According to RPBE at r2SCAN's lattice, a complex of antisite Si on the C sublattice and a C vacancy in 4H-silicon carbide (4H polytype, charge +1, C1 symmetry, local vibrational mode: the 2nd highest of 2, in a phonon gap) (remark: its lab check passed, but had no case like this) has a harmonic vibrational frequency of 634 1/cm.
At the DFT-PBEsol level, the band of the rock of CH3 bonded to Si (mixed with the antisymmetric Si-C stretch of CH3 bonded to Si; the 3rd highest in wavenumber of 3 such; one mode per cell) at the reacting site after the step O-H* + SiMe3(NEt2) → O-SiMe2(NEt2)* + CH4 on amorphous SiO<sub>2</sub> with 4.1 OH/nm² (computational cell 1.5 nm² in area) (remark: such values missed their lab check in r2SCAN+rVV10; one small patch, and a learned potential made the glass; the product may have lower forms) shows a harmonic frequency of 666 1/cm.
According to DFT-PBEsol, the band of the bend of OH bonded to two Hf (the 2nd highest in wavenumber of 4 such; one mode per cell) at the reacting site after the step O-H* + O-Hf(OH)3* → (O)2Hf(OH)2* + H2O (earlier: HfCl4 binds at O-H and loses Cl as HCl, then H2O replaces the grafted group's Cl with OH, releasing HCl (three times)) on hydroxylated monoclinic HfO2(-111), with 2.3 terminal OH and 2.3 bridging OH per nm² (1.3 nm² cell) (remark: such values missed their lab check in r2SCAN+rVV10; the product may have lower forms) has a harmonic frequency of 1018 1/cm.
At the rev-vdW-DF2 level, the band of the antisymmetric stretch of H bonded to Mo and Si (mixed with the symmetric stretch of H bonded to Mo and Si; 2 modes per cell) at the reacting site before the step SiH3* → SiH2* + H* (earlier: SiH4 dissociates at its bond to H) on bare Mo(110) (1.1 nm² cell) (remark: such values missed their lab check in r2SCAN+rVV10) shows an intensity-weighted mean harmonic frequency of 1020 1/cm.
According to PBEsol at r2SCAN's lattice, Ga on As's site next to Si on As's site in zinc-blende GaAs (space group F-43m) (charge -1, Cs symmetry, local vibrational mode: the highest of 3) (remark: the structure may be metastable in r2SCAN) has a harmonic vibrational frequency (64-site supercell, single k-point) of 378 1/cm.
According to PBEsol at r2SCAN's lattice, a complex of substitutional P on the N site and the Ga self-interstitial in GaN (gallium nitride) (charge +3, Cs symmetry, local vibrational mode: the highest of 3, mainly a stretch of Ga-P, in a phonon gap) (remark: its lab check passed, but had no case like this) has a harmonic vibrational frequency of 439 1/cm.
According to DFT-PBEsol, the band of the C-H stretch of CH bonded to three C (5 modes per cell) at the reacting site before the step C-H* + Hf(NMe2)4 → C-Hf(NMe2)3* + HNMe2 on H-passivated diamond(111) with a single H on each top-layer C (computational cell 0.9 nm² in area) has an intensity-weighted mean harmonic frequency of 2866 1/cm.
At the rev-vdW-DF2 level, the band of the rock of CH2 bonded to C and Ru (mixed with the rock of CH3 bonded to C; C-C stretch of CH3 bonded to C; the higher in wavenumber of 2 such; one mode per cell) at the reacting site after the step Ru(dmbd)(CO)3 → Ru(dmbd)(CO)2* + CO* (dmbd = 2,3-dimethylbutadiene) on clean W(110) (computational cell 1.1 nm² in area) (remark: such values missed their lab check in r2SCAN+rVV10; the product may have lower forms) shows a harmonic frequency of 1169 1/cm.
At the DFT-PBEsol level, the band of the symmetric Ti-Cl stretch of Cl bonded to Ru and Ti (mixed with the Ru-Cl stretch of Cl bonded to Ru and Ti; one mode per cell) at the reacting site before the step TiCl3* → TiCl2* + Cl* (earlier: TiCl4 dissociates at its bond to Cl) on clean Ru(0001) (computational cell 1.0 nm² in area) (remark: such values missed their lab check in r2SCAN+rVV10) shows a harmonic frequency of 311 1/cm.
At the DFT-PBEsol level, the band of the antisymmetric Mo-O stretch of O bonded to Mo and Si (mixed with the Si-O stretch of O bonded to Mo and Si; one mode per cell) at the reacting site after the step O-H* + O-MoO2Cl* → (O)2MoO2* + HCl (earlier: MoO2Cl2 binds at O-H and loses Cl as HCl) on Si(100)-(2×1), with one OH and one H on each dimer, and every OH on the same side of the row (1.2 nm² cell) (remark: the product may have lower forms) shows a harmonic frequency of 623 1/cm.
At the r2SCAN+rVV10 level, the band of the Ga-O stretch of O bonded to two Ga and In (one mode per cell) at the reacting site before the step O-GaMe2* + H2O → O-GaMe(OH)* + CH4 (earlier: GaMe3 binds at O-H and loses Me as CH4) on amorphous InGaZnO<sub>4</sub> with 6.9 OH/nm² (computational cell 1.2 nm² in area) (remark: such values missed their lab check in r2SCAN+rVV10; one small patch, and a learned potential made the glass) shows a harmonic frequency of 563 1/cm and a harmonic wavenumber after deuteration (H → D) of 564 1/cm.
According to RPBE at r2SCAN's lattice, a complex of substitutional P on the Si site and substitutional Ti on the Hf site in hafnon (hafnium silicate) (charge 0, C2v symmetry, local vibrational mode: the highest of 2) (remark: its lab check passed, but had no case like this; may lie within the host's longitudinal optical band) has a harmonic vibrational frequency of 1126 1/cm.